Computed values

According to HSE06, Sc3InO6 [Ia-3] has a calculated smallest valence-to-conduction band separation at the same k-point of 4.77 eV.
At the r²SCAN level, Ra₂Hf₂Si₃O₁₂ [P2₁3] (no spin) shows a calculated smallest valence-to-conduction band separation at the same k-point of 5.11 eV.
According to HSE06, Be₃GePN₅ [Pna2₁] has a calculated smallest valence-to-conduction band separation at the same k-point of 6.38 eV and a calculated band gap including spin-orbit coupling of 6.33 eV.
According to HSE06, In₃PS₃ [Pmn2₁] has a calculated smallest valence-to-conduction band separation at the same k-point of 1.78 eV.
At the HSE06 level, KCaSF [Pnma] shows a calculated smallest valence-to-conduction band separation at the same k-point of 4.06 eV.
According to HSE06, calcium lead sulfide (Ca₃Pb₄S₇) [R3] has a calculated smallest valence-to-conduction band separation at the same k-point of 2.40 eV.
According to r2SCAN+rVV10, CsAg2VSeS3 [Ama2] has a calculated smallest valence-to-conduction band separation at the same k-point of 1.25 eV.
According to HSE06, Zn₃AlAsS₃ [Pmn2₁] has a calculated smallest valence-to-conduction band separation at the same k-point of 2.86 eV.
According to HSE06, NiAsP [Cc] has a calculated smallest valence-to-conduction band separation at the same k-point of 1.50 eV and a calculated band gap including spin-orbit coupling of 1.18 eV.
According to HSE06, Ca3TeSeS [Imm2] has a calculated smallest valence-to-conduction band separation at the same k-point of 2.91 eV and a calculated band gap including spin-orbit coupling of 2.33 eV.
At the HSE06 level, Na₂HfGeO₅ [P2₁/c] shows a calculated smallest valence-to-conduction band separation at the same k-point of 5.08 eV.
At the r²SCAN level, Sc₃C₂Cl [P6₃/mmc] shows a calculated smallest valence-to-conduction band separation at the same k-point of 0.80 eV.